Computed values

Within r2SCAN+rVV10 with HSE06 band edges, orthorhombic germanium difluoride (011) on top of cubic potassium bromide (100) is found to have a VBM of GeF2 relative to KBr of -0.285 eV and a CBM of GeF2 relative to KBr of -0.660 eV. Within r2SCAN+rVV10, the yttrium fluoride (001)–silver (111) interface (remark: this method failed a lab check: a work of adhesion's change between two substrates) is found to have a W_sep of 0.520 J/m², a min(W_sep, 2γ_metal) of 0.524 J/m² and an angle of contact of 125 degrees.